Calculated properties

Ir(100) slab, initially bare, with O surface coverage of 6.8 atoms per square nanometre, removal of one surface atom as Ir(g), in-plane supercell area: 1.18 nm2; r²SCAN+rVV10 (remark: not checked against measurements; an upper bound); minimum removal energy over the sites sampled, any ligands coming from the surface 8.62 eV
GaAs(110) + 13.3 F/nm² (adsorbed on the bare surface), removal of one surface atom as GaF(g), in-plane supercell area: 1.35 nm2; RPBE//r²SCAN+rVV10 (remark: not checked against measurements; a rebuilt layer, which a real surface needn't reach; an upper bound); minimum removal energy over the sites sampled, any ligands coming from the surface 3.23 eV
HfN(100) + 9.8 F/nm² (adsorbed on the bare surface), removal of one surface atom as HfF(g), in-plane supercell area: 0.81 nm2; r²SCAN+rVV10 (remark: not checked against measurements; a rebuilt layer, which a real surface needn't reach; an upper bound; r2SCAN+rVV10's magnetism here may be an artefact); minimum removal energy over the sites sampled, any ligands coming from the surface 7.83 eV
diamond(111), with one H on each top C atom, after replacing 9.1 H per nm² by F, removal of one surface atom as CF4(g), in-plane supercell area: 0.88 nm2; RPBE//r²SCAN+rVV10 (remark: not checked against measurements; an upper bound); minimum removal energy over the sites sampled, any ligands coming from the surface 6.95 eV
InP(110) + 2.0 O/nm² (adsorbed on the bare surface), removal of one surface atom as In(g), in-plane supercell area: 1.47 nm2; rev-vdW-DF2//r²SCAN+rVV10 (remark: not checked against measurements; a rebuilt layer, which a real surface needn't reach; an upper bound); minimum removal energy over the sites sampled, any ligands coming from the surface 4.69 eV
α-quartz SiO2(0001) with 9.7 geminal silanols per nm², after replacing 9.7 OH per nm² by Cl, removal of one surface atom as SiCl4(g), 1.44 nm² cell; HSE06//r²SCAN+rVV10 (remark: not checked against measurements; a rebuilt layer, which a real surface needn't reach; an upper bound); minimum removal energy over the sites sampled, any ligands coming from the surface 0.66 eV
H-terminated Ge(110) (one H per top Ge) with 0.7 O per nm² adsorbed, removal of one surface atom as Ge(g), in-plane supercell area: 1.36 nm2; r²SCAN+rVV10 (remark: not checked against measurements; an upper bound); minimum removal energy over the sites sampled, any ligands coming from the surface 6.30 eV
rearranged configuration of clean monoclinic ZrO2(001) after HF adsorption at 5.6 molecules/nm², removal of one surface atom as ZrF4(g), in-plane supercell area: 1.07 nm2; HSE06//r²SCAN+rVV10 (remark: not checked against measurements; a rebuilt layer, which a real surface needn't reach; an upper bound); minimum removal energy over the sites sampled, any ligands coming from the surface 3.85 eV
ZrN(100), starting from the clean surface, with 2.4 N per nm² each exchanged for 3 Cl, removal of one surface atom as ZrCl4(g), in-plane supercell area: 0.84 nm2; rev-vdW-DF2//r²SCAN+rVV10 (remark: not checked against measurements; an upper bound); minimum removal energy over the sites sampled, any ligands coming from the surface 5.33 eV
initially bare 4H-SiC(11-20), after adsorbing 14.9 HF per nm², removal of one surface atom as CF4(g), 1.07 nm² cell; r²SCAN+rVV10 (remark: not checked against measurements; a rebuilt layer, which a real surface needn't reach; an upper bound); minimum removal energy over the sites sampled, any ligands coming from the surface 11.28 eV
(100)-oriented VN with a clean surface, removal of one surface atom as V(g), in-plane supercell area: 0.67 nm2; RPBE//r²SCAN+rVV10 (remark: not checked against measurements; an upper bound; its electronic state is in doubt); minimum removal energy over the sites sampled, any ligands coming from the surface 6.79 eV
Au(111) slab, initially bare, with Cl surface coverage of 6.9 atoms per square nanometre, removal of one surface atom as AuCl3(g), in-plane supercell area: 0.87 nm2; RPBE//r²SCAN+rVV10 (remark: not checked against measurements; a rebuilt layer, which a real surface needn't reach; an upper bound); minimum removal energy over the sites sampled, any ligands coming from the surface 1.33 eV
Pd(111) slab, initially bare, with F surface coverage of 22.9 atoms per square nanometre, removal of one surface atom as PdF2(g), in-plane supercell area: 0.79 nm2; RPBE//r²SCAN+rVV10 (remark: not checked against measurements; a rebuilt layer, which a real surface needn't reach; an upper bound; its electronic state is in doubt; r2SCAN+rVV10's magnetism here may be an artefact); minimum removal energy over the sites sampled, any ligands coming from the surface 0.90 eV
I/Si(100), coverage 6.8 I nm⁻², adsorbed on the clean p(2×2) buckled-dimer reconstruction, removal of one surface atom as SiI4(g), in-plane supercell area: 1.18 nm2; rev-vdW-DF2//r²SCAN+rVV10 (remark: not checked against measurements; an upper bound); minimum removal energy over the sites sampled, any ligands coming from the surface 5.39 eV
initially bare Nb(110), after adsorbing 4.3 F per nm², removal of one surface atom as NbF3(g), 0.92 nm² cell; r²SCAN+rVV10 (remark: not checked against measurements; an upper bound); minimum removal energy over the sites sampled, any ligands coming from the surface 7.62 eV
rearranged form of amorphous Ta2O5 with OH, after adsorbing 4.7 HCl per nm², removal of one surface atom as H2O(g), 1.27 nm² cell; RPBE//r²SCAN+rVV10 (remark: not checked against measurements; a rebuilt layer, which a real surface needn't reach; an upper bound; one patch of a glass that a learned potential made; the starting surface has a lower form); minimum removal energy over the sites sampled, any ligands coming from the surface 0.36 eV
AlN(10-10), with one NH2 on each top Al and one H on each top N, after replacing 4.3 NH2 per nm² by Br, removal of one surface atom as AlBr3(g), 0.93 nm² cell; RPBE//r²SCAN+rVV10 (remark: not checked against measurements; an upper bound); minimum removal energy over the sites sampled, any ligands coming from the surface 7.70 eV
GaN(10-10) terminated by one OH per top Ga and one H per top N, loaded with 6.1 HCl/nm², removal of one surface atom as GaCl3(g), in-plane supercell area: 0.99 nm2; RPBE//r²SCAN+rVV10 (remark: not checked against measurements; a rebuilt layer, which a real surface needn't reach; an upper bound); minimum removal energy over the sites sampled, any ligands coming from the surface 0.28 eV
pristine p(2×2)-reconstructed Si0.5Ge0.5(100) slab with tilted dimers after O adsorption at 6.5 per nm², removal of one surface atom as Si(g), in-plane supercell area: 1.23 nm2; HSE06//r²SCAN+rVV10 (remark: not checked against measurements; a rebuilt layer, which a real surface needn't reach; an upper bound; one random arrangement of the alloy); minimum removal energy over the sites sampled, any ligands coming from the surface 5.98 eV
cubic TaN(100) + 20.8 H/nm² (adsorbed on the bare surface), removal of one surface atom as Ta(g), in-plane supercell area: 0.77 nm2; rev-vdW-DF2//r²SCAN+rVV10 (remark: not checked against measurements; a rebuilt layer, which a real surface needn't reach; an upper bound; r2SCAN+rVV10's magnetism here may be an artefact; the slab may be too thin; the starting surface has a lower form); minimum removal energy over the sites sampled, any ligands coming from the surface 11.02 eV
initially clean β-Si3N4(10-10) with 3.0 N/nm² replaced by Br (3 Br per N), removal of one surface atom as SiBr4(g), in-plane supercell area: 1.32 nm2; RPBE//r²SCAN+rVV10 (remark: not checked against measurements; a rebuilt layer, which a real surface needn't reach; an upper bound; this coverage is unstable against its neighbours, or a lower structure was missed); minimum removal energy over the sites sampled, any ligands coming from the surface 2.92 eV
clean rutile SnO2(110) surface after O → 2 Br exchange at 3.1 O sites per nm², removal of one surface atom as SnBr4(g), in-plane supercell area: 1.29 nm2; r²SCAN+rVV10 (remark: not checked against measurements; an upper bound; sensitive to the slab's thickness); minimum removal energy over the sites sampled, any ligands coming from the surface 4.49 eV
W(110) slab, initially bare, with Br surface coverage of 4.7 atoms per square nanometre, removal of one surface atom as W(g), in-plane supercell area: 0.85 nm2; RPBE//r²SCAN+rVV10 (remark: not checked against measurements; an upper bound); minimum removal energy over the sites sampled, any ligands coming from the surface 8.75 eV
rearranged form of bare C54-TiSi2(001), after adsorbing 23.0 F per nm², removal of one surface atom as TiF4(g), in-plane supercell area: 1.57 nm2; rev-vdW-DF2//r²SCAN+rVV10 (remark: not checked against measurements; a rebuilt layer, which a real surface needn't reach; an upper bound; r2SCAN+rVV10's magnetism here may be an artefact); minimum removal energy over the sites sampled, any ligands coming from the surface 2.46 eV